{"formula": "Al2B4N3Sb3", "sg": "Amm2", "xc": "LDA", "formation enthalpy [eV/atom]": 0.27}
{"formula": "cesium silver manganese fluoride CsAgMnF6", "sg": "Imma", "xc": "PBE+U", "formation enthalpy [eV/atom]": -2.47}
{"formula": "Hf4Se7Te", "sg": "Cm", "xc": "LAK", "remark": "doubtful: it includes the strain energy of another functional's geometry", "formation enthalpy [eV/atom]": -1.37}
{"formula": "Mg2Hg3Se5", "sg": "Imm2", "xc": "LAK", "remark": "doubtful: it includes the strain energy of another functional's geometry", "formation enthalpy [eV/atom]": -0.58}
{"formula": "yttrium scandium indium nitride YScInN3", "sg": "Pm", "xc": "r2SCAN", "formation enthalpy [eV/atom]": -1.35}
{"formula": "tin aluminum hafnium oxide SnAl2HfO6", "sg": "P4/mmm", "xc": "r2SCAN", "formation enthalpy [eV/atom]": -2.66}
{"formula": "cesium bismuth niobium chloride Cs4BiNbCl12", "sg": "R-3m", "xc": "r2SCAN", "remark": "doubtful: it includes the strain energy of another functional's geometry", "formation enthalpy [eV/atom]": -1.84}
{"formula": "TaNbCN", "sg": "Pmm2", "xc": "PET-MAD-S 1.6 (machine-learned potential)", "formation enthalpy [eV/atom]": -0.91}